Simulation summary

compound  symmetry  functional  remark  result
Rh2RuAl4  R3m  DFT-HSE06  doubtful: it includes the strain energy of another functional's geometry  E_form -0.5 eV per atom
scandium indium aluminum nitride (ScInAlN3)  P3m1  DFT-PBEsol  -  directionally averaged hole effective mass (harmonic mean) 0.522 m_e